La6GeBi2Te3 (space group C2/m, #12)
functional: HSE06
electronic DOS in a window of about ±0.4 eV centered on the Fermi energy: 0.311 states/eV per atom

copper(I) tetracyanoborate (space group P-43m, #215), point defect Cl_N, substituted fraction x = 1/16
functional: LDA
remark: doubtful: it includes the strain energy of another functional's geometry
substitutional energy: 3.72 eV

VCs2F4 (100) (space group I4/mmm, #139), 8.5 Å thick
functional: HSE06
remark: not the ground state
average nearest-neighbour interatomic distance: 2.330 Å
distance between the top and bottom atomic planes of the slab: 6.802 Å
minimum distance between any two atoms: 2.052 Å

ordered In0.25Ga0.75P0.5As0.5 (space group P3m1, #156), neutral point defect Ga_In, 32-atom supercell
functional: HSE06
calculated largest spacing between adjacent energy levels near the Fermi level: 1.437 eV
calculated E_gap (HOMO-LUMO): 1.437 eV

Pt3S2Se2Te2 (space group Cm, #8)
functional: PBEsol
wavenumber of the lowest-lying optical phonon at the Brillouin zone centre (negative if imaginary): 66.76 cm⁻¹

Ag3Rb2FrSb2 (space group R-3m, #166), neutral point defect Va_Fr, 32-atom supercell
functional: HLE17
largest atomic spin magnetic moment: 0.053 Bohr magnetons

ScHfP2 (space group R-3m), (10-10) surface, 5.3 Å film
functional: MS0
remark: doubtful: it includes the strain energy of another functional's geometry
surface energy per unit area: 1.98 J m⁻²

NiPt2CoFe2 (110) (space group P4mm, #99), 7.5 Å thick
functional: EAM (force field)
surface energy per unit area: 2.43 J m⁻²